Task: estimate the r²SCAN result for K<sub>8</sub>Ba<sub>8</sub>PaNb<sub>7</sub>S<sub>32</sub> (space group Pm).
Answer: formation enthalpy -1.70 eV per atom

Q: What does r²SCAN give for Sc<sub>13</sub>Ge<sub>16</sub> (space group Cmcm)?
A: The formation enthalpy is -0.77 eV per atom.

Task: estimate the HSE result for Sr<sub>3</sub>Y<sub>2</sub>Ge<sub>3</sub>O<sub>12</sub> garnet.
Answer: formation enthalpy -2.76 eV per atom

Task: estimate the r²SCAN result for CuScS<sub>2</sub> (space group C2/m).
Answer: formation enthalpy -1.50 eV per atom